LDA on r²SCAN+rVV10 geometries gives a shorted capacitor of monoclinic (P21/c) HfO2 (001) between Mo(110) electrodes (8 cation planes thick, clamped to the polar phase's lattice, twofold axis a along the polar phase's long axis, bcc Mo strained to fit the film, abrupt single-domain model) (remark: not checked against measurements) a magnitude of the normal component of the electric field within the film of 0.0 MV/cm.